Within r2SCAN+rVV10, C$_{11}$H$_{14}$BrNO$_3$S (P$\bar{1}$, triclinic) is found to have a minimum H–N interatomic distance of 1.02 Å, a minimum C–H interatomic distance of 1.08 Å, a minimum C–O interatomic distance of 1.22 Å, a C–C nearest-neighbor distance of 1.39 Å, a minimum O–S interatomic distance of 1.43 Å and a minimum C–Br interatomic distance of 1.90 Å.
Hf$_2$TiNi$_2$ (P4/mbm, tetragonal) was studied in r²SCAN, where its mean Bader basin volume V$_{Bader}$ of Hf equals 14.9 Å^3, its mean Bader basin volume V$_{Bader}$ of Ti equals 14.2 Å^3 and its mean Bader basin volume V$_{Bader}$ of Ni equals 18.7 Å^3.